DFT results

We ran transition-state theory on rev-vdW-DF2//r²SCAN+rVV10 on the reaction O-H* + MoCl5 → O-MoCl4* + HCl at a full inhibitor layer of butanethiol (bound by BuSH + OH* → C4H9S* + H2O; 2.7 per nm²) on amorphous TiO2 with 4.1 OH per nm² (1.46 nm² cell, gas at 10 Pa) (remark: not checked against measurements; a lower path may exist; an unconfirmed saddle; one patch of a glass that a learned potential made; other bonds change too; with estimated vibrations) and found that its log10 of the site-normalized net reaction rate in s⁻¹ at 250 °C, with competing channels neglected is -1.9, its log10 of the site-normalized net reaction rate in s⁻¹ at 400 °C, with competing channels neglected is -1.8 and its log10 of the site-normalized net reaction rate in s⁻¹ at 550 °C, with competing channels neglected is -1.8.
When brittle cleavage parallel to the (100) crystallographic plane of RuSi [Pm-3m] (complementary Ru- and Si-terminated surfaces, initial interplanar distance 1.46 Å at the cleavage plane) is calculated with r2SCAN (remark: r2SCAN probably overstates the clean faces' magnetism), the tensile stress across the cleavage plane when rigidly opened by 0.15 Å is 27.4 GPa, the tensile stress across the cleavage plane when rigidly opened by 0.3 Å is 38.8 GPa, the tensile stress across the cleavage plane when rigidly opened by 0.45 Å is 42.3 GPa, the tensile stress across the cleavage plane when rigidly opened by 0.49 Å is 42.6 GPa, the tensile stress across the cleavage plane when rigidly opened by 0.6 Å is 41.7 GPa and the tensile stress across the cleavage plane when rigidly opened by 0.8 Å is 37.7 GPa.
We ran harmonic transition-state theory on rev-vdW-DF2 on the reaction Al(Me-amd)* → Al* + Me-amd* on Rh(111) (Me-amd: N,N'-dimethylacetamidinate) (remark: this method missed its lab check on barriers) and found that its log10 of the forward rate constant in s⁻¹ at 200 °C is 2.6, its log10 of the forward rate constant in s⁻¹ at 300 °C is 3.9, its log10 of the forward rate constant in s⁻¹ at 400 °C is 4.9 and its log10 of the reverse reaction rate per site in s⁻¹ at unit coverages and 300 °C is 10.2.
When the hop of a host Al atom into an adjacent Al vacancy in Ni2Al3 [P-3m1] (initial site Al 1a, final site Al 2d, hop distance 2.88 Å, jump vector [0.33, 0.67, -0.35] in crystal coordinates) is calculated with PBEsol (remark: not checked against measurements), the saddle-point energy relative to the initial state is 0.89 eV and the reverse barrier height Eb(reverse) is 0.90 eV.
When HCOO adsorbed on Ru(0001) precovered with 1.9 (Cp) per nm² (1.59 nm² cell) is calculated with r²SCAN+rVV10//rev-vdW-DF2 (remark: the same calculation in rev-vdW-DF2 missed its lab check on clean surfaces; the clean surface's cell may differ in width), the coverage-induced change in adsorption energy from the clean surface (positive if weaker) is -0.27 eV.
We ran r²SCAN-D4//PBE0-D3(BJ) on the gas-phase reaction TiPh(NMe2)3 → Ti(NMe2)3 + Ph (remark: not checked against measurements) and found that its bond-breaking enthalpy at 298 K is 309.6 kJ mol⁻¹.
When acetic acid adsorbed on bare monoclinic HfO2(001) (intact molecule, surface coverage 0.95 nm^-2) is calculated with rev-vdW-DF2//r²SCAN+rVV10 (remark: the surface is metastable, as it has a lower form; at best metastable, as a reacted form is lower in r2SCAN+rVV10; a bond of the surface opens), the binding energy to the surface (negative if bound) is -2.45 eV.
We ran r²SCAN with semicore states on an O atom (bonded to 1 In, 1 Ga and 1 Zn at 1.82 to 2.10 Å) in a-InGaZnO (In:Ga:Zn = 3:1:1) (melt-quench model no. 3, without defects) (remark: such values missed their lab check; a learned potential made the glass; the sign means little, as η is near 1) and found that its ¹⁷O quadrupolar coupling constant C_Q is 3.86 MHz.